DFT results

Calculations on Ga2SnO4 (space group #40) with HSE06 yield a computed band gap of 4.2 eV. Calculations on a (20-1)-oriented surface of Pd5Bi2 (space group #12) with r2SCAN yield a surface energy of 0.8 J/m².